DFT results

Calculations on Rh2Si in Pnma (0.2 at.% excess Rh) with r²SCAN + transition-state theory with r²SCAN vibrations (remark: this method missed its lab check on diffusion in compounds; a lower path may exist) yield a -d ln D/d(1/k_BT) at 300 °C, D being the net-transport (not tracer) diffusivity of Rh along b of 2.81 eV, a log10 of the mass-transport (non-tracer) diffusion coefficient of Rh along the b axis in cm²/s at 100 °C of -38.5, a log10 of the mass-transport (non-tracer) diffusion coefficient of Rh along the b axis in cm²/s at 300 °C of -25.3, a log10 of the mass-transport (non-tracer) diffusion coefficient of Rh along the b axis in cm²/s at 400 °C of -21.6, a pre-exponential factor of the net-transport (non-tracer) diffusion coefficient of Rh along the b axis of 0.3 cm²/s and an activation volume ΔV* of the net-transport diffusion coefficient of Rh along b (not the tracer coefficient) of 0.89 atomic volumes.

With optB88-vdW on rev-vdW-DF2 geometries, we obtain for an ordered monolayer of the amine C10H6F17N (R-NH2 → RNH2*, R = 1H,1H,2H,2H-perfluorodecyl) on adsorbate-free Cu(111) surface (molecular coverage 3.64 nm⁻², 2 per periodic cell) (remark: this kind of calculation missed its lab check; such changes were mostly too negative; noisy by about 0.05 eV) a Φ_coated − Φ_uncoated of -1.34 eV.

Calculations on Al on Si's site in a stack of amorphous SiO2 between TiN(001) electrodes with 1.7 more O per nm² (d = 2.1 Å from the electrode's outermost plane, interface 1, 1 N + 3 O coordination, 8.6×10¹³ cm^-2) with hybrid DFT (HSE06) (remark: one site in one model; only its sign was checked against measurements) yield a ΔΦ_B,n (> 0 when the effective work function increases) of 0.31 eV.

With r²SCAN+rVV10 on rev-vdW-DF2 geometries, we obtain for an ordered monolayer of the carboxylic acid C5H10O2 (R-COOH → RCOO* + H*, R = butyl, H* on a surface anion) on bare (0001)-oriented α-Al2O3 substrate (remark: this kind of calculation missed its lab check; at one density or more, a surface atom has sunk, which raises the work function, and another form may be as low) a most favourable monolayer density in terms of energy per molecule (of 2.56, 3.41 and 5.11) of 2.56 molecules/nm².

Calculations on the reaction Mo(CO)6 → MoC6O6(NH2)* (in which the surface's Si-N bond parts, with what it took from the surface in brackets) at a full inhibitor layer of butanoic acid (bound by nPrCOOH + NH2* → C4H7O2* + NH3; 4.3 per nm²), less one molecule per cell, on amorphous Si3N4 film surface with NH2 and NH site densities of 4.3 and 4.3 nm⁻², respectively (simulation cell cross-section 1.16 nm²) with r²SCAN+rVV10 (remark: one patch of a glass that a learned potential made; the slab has a lower form) yield a partial charge of the reacting Si atom at the transition state from Bader analysis of 3.17 e, a partial charge of the reacting N atom at the transition state from Bader analysis of -1.64 e, a partial charge of the reacting C atom at the transition state from Bader analysis of 0.92 e and a partial charge of the reacting O atom at the transition state from Bader analysis of -1.28 e.

With rev-vdW-DF2//r²SCAN+rVV10, we obtain for TiCl4 adsorbed on a full inhibitor layer of bis(dimethylamino)dimethylsilane (bound by SiMe2(NMe2)2 → SiC6H17N2* + ½ H2; 1.9 per nm²), less one molecule per cell, on Ru(0001) (clean surface) (simulation cell cross-section 1.57 nm²) (remark: not checked against measurements) a molecular adsorption energy, E(surface + molecule) − E(surface) − E(molecule) of -2.97 eV.

Calculations on a free-standing (111) film of 5 cation layers cut from cubic (Fm-3m) ZrO2 (at +1.5% biaxial strain, bare, held to its symmetry) with one-shot HSE06 on r²SCAN+rVV10 orbitals and geometries (remark: not checked against measurements; keeps its phase only while its symmetry is held; the k-mesh can miss a band edge) yield an E_ea relative to the bulk conduction-band edge (mean of both sides) of 2.70 eV.

With transition-state theory on ωB97M-V//r²SCAN+rVV10, we obtain for the etch step (*Ge)Ge(OH)3 + H2O(g) + H2O(g) → *GeH + Ge(OH)4(g) + H2O(g) (H2O breaking the last Ge-Ge back bond, with a second H2O as the proton's relay; once the site has reacted with 2 H2O) on Si0.5Ge0.5(100)-(2×1), with one H on each dimer atom (1.22 nm² cell) (remark: r2SCAN+rVV10 missed its lab check on barriers; a higher saddle may lie on the way; a lower path may exist; one random arrangement of the alloy) a log10 k (k in s⁻¹) at 25 °C, starting from the adsorbed state of -21.1, a log10 k (k in s⁻¹) at 250 °C, starting from the adsorbed state of -7.1 and a log10 k (k in s⁻¹) at 600 °C, starting from the adsorbed state of 0.3.

Calculations on gaseous 1,3-C4F6⁺ (doublet, cation of: hexafluoro-1,3-butadiene) with ωB97X-D3(BJ) yield a lowest Hirshfeld spin population on a single C atom of 0.10 and a highest Hirshfeld spin population among the carbon atoms of 0.24.

With DFT (r2SCAN), we obtain for a Zn atom (bonded to 4 O; 3.48 Å from the defect) at an O vacancy holding two H (charge +2; as one H on metal and a hydroxyl; the missing O was bonded to 3 In and 1 Zn; nearest metals In at 2.0 Å, Zn at 2.1 Å, In at 2.3 Å, In at 2.7 Å and Ga at 3.1 Å) in In-Ga-Zn oxide (amorphous, 4:2:3 metal atomic ratio) (remark: not checked against measurements; a learned potential made the glass; without the cell's charged background, about 0.2 eV higher per unit of positive charge; with the core hole its sign may differ) an initial-state ΔBE(Zn 1s) vs. the Zn mean in the defect-free film of -0.04 eV and an initial-state Zn 1s core-level shift (CLS) from the same atom's binding energy in the pristine structure of -0.06 eV.

Calculations on the gas-phase fragmentation of Ga(OH) into atomic gallium and OH with CCSD(T)//ωB97X-D3(BJ) (remark: not checked against measurements) yield a bond dissociation energy at 0 K of 4.71 eV.

Calculations on CH3OH(a) → CH3(a) + OH(a) on fluorine-precovered molybdenum (110) at 7.1 F nm⁻² (cell cross-section 1.12 nm^2) with RPBE//rev-vdW-DF2 (remark: not checked against measurements; the layer rearranges into a higher form than its reference, and a lower one may exist) yield an energy of reaction with all species adsorbed separately of -0.78 eV.

With rev-vdW-DF2, we obtain for substitutional Se on the S site in freestanding 1T-HfS2 monolayer (remark: a lower bound, as the guest's own compounds aren't counted; not checked against measurements) a formation enthalpy of the neutral defect in the Hf-rich limit, with the Se chemical potential set by solid Se of -1.91 eV and a formation enthalpy of the neutral defect in the S-rich limit, with the Se chemical potential set by solid Se of 0.45 eV.

Calculations on the reaction CF4* → CF3* + F* on Rh(211) with rev-vdW-DF2 (remark: not checked against measurements) yield an energy of reaction with all species adsorbed separately of -0.79 eV.

Calculations on a surface Si atom (bonded to H, 4 Ni and Si; 0.2 Å above the adsorbate-free surface's top heavy atom) beside reacted MeSH (split into CH3S (on Si) and H (on Si)) on bare NiSi(010), in the setting Pnma, whose b is the shortest axis (coverage 0.89 per nm²) with r²SCAN on r²SCAN+rVV10 geometries (remark: the thin slab distorts; the surface is metastable, as it has a lower form; other products may be lower) yield a ground-state Bader charge of Si of 0.96 e and a Bader charge on core-ionised Si, counting the hole's positive charge of 0.03 e.

Calculations on the reaction acac* → CH3C(O)CHC(CH2)O* + H* on Co/Si-terminated CoSi(100) (acac: acetylacetonate) with harmonic transition-state theory on rev-vdW-DF2 (remark: this method missed its lab check on barriers) yield a log10(k_f/s⁻¹) at 200 °C of 6.4, a log10(k_f/s⁻¹) at 300 °C of 7.5, a log10(k_f/s⁻¹) at 400 °C of 8.3 and a log10 of the site-normalized backward rate constant in s⁻¹ at unit coverages, 300 °C of 8.1.